Computed values

According to PBE, an isolated sheet of AlN has a valence band maximum below the vacuum level of 5.3 eV.

At the revPBE level, an isolated sheet of PtSe2 shows a valence band maximum below the vacuum level of 5.7 eV.

At the PBE level, an isolated sheet of CdCl2 (-0.8% in-plane biaxial strain) shows a valence band maximum below the vacuum level of 8.1 eV.

At the PBE level, a sheet of GeSb2Te4 shows a valence band maximum below the vacuum level of 4.8 eV.

According to PBEsol, an isolated sheet of ZrSnS4 has a valence band maximum below the vacuum level of 6.5 eV.

At the PBE+rVV10L level, a sheet of Mo2SSe3 (+2% uniaxial strain in its plane, at right angles to a shortest lattice vector, other dimensions held) (remark: doubtful) shows a valence band maximum below the vacuum level of 5.4 eV.

At the r2SCAN level, an isolated sheet of MoSeTe (+1.2% in-plane biaxial strain) (remark: doubtful) shows a valence band maximum below the vacuum level of 5.7 eV.

At the HSE06 level, an isolated sheet of WS2 (-1.5% in-plane biaxial strain) shows a valence band maximum below the vacuum level of 6.0 eV.

At the PBEsol level, a sheet of BiSbSe3 shows a valence band maximum below the vacuum level of 5.7 eV.

At the PBE level, an isolated sheet of ordered Sn0.5Ge0.5Bi2Te4 (uniaxially strained by +1% along a shortest lattice vector) shows a valence band maximum below the vacuum level of 4.1 eV.

According to PBE, a sheet of PbSiAs2 (remark: doubtful) has a valence band maximum below the vacuum level of 3.8 eV.

At the r2SCAN level, an isolated sheet of SnO shows a valence band maximum below the vacuum level of 5.8 eV.